Computed values

[r2SCAN] MgZnNBr in Pnma: density = 4.04 g/cm³, energy above competing phases = -34 meV/atom, cohesive energy = 3.23 eV/atom
[r2SCAN] cubic BiRhS in P2₁3: density = 9.67 g/cm³, energy above competing phases = -68 meV/atom, cohesive energy = 4.05 eV/atom; vs measured: density 9.88 g/cm³ (pyrite-type derivative, 298 K, X-ray density)